Calculated properties

- Ba15CuHf16O48 in I4mm: DFT (PBEsol) bulk modulus K 165 GPa
- potassium tetrafluoroferrate(III) in Cmcm: r2SCAN+U bulk modulus K 50 GPa
- Hf3Si2 in P4/mbm: DFT (r2SCAN) bulk modulus K 150 GPa
- MnTe2Zr6 in P-62m: DFT (r2SCAN) bulk modulus K 109 GPa
- ClLa4Sb3 in I4/mmm: r2SCAN+rVV10 bulk modulus K 57 GPa
- SmNi3Zn9 in C2/m: DFT (r2SCAN) bulk modulus K 115 GPa
- Y2NiS in Cmcm: DFT (r2SCAN) bulk modulus K 87 GPa
- Mo4Si5Ti2 in Ibam: DFT (r2SCAN) bulk modulus K 212 GPa
- As2Ir2La in P4/nmm: r2SCAN+rVV10 bulk modulus K 170 GPa
- Ag4Sr3Zn4 in Immm: DFT (r2SCAN) bulk modulus K 47 GPa
- NaCuZr2F11 in P-1: r2SCAN+U bulk modulus K 39 GPa
- Cs5I2P2 in Cmce: r2SCAN+rVV10 bulk modulus K 13 GPa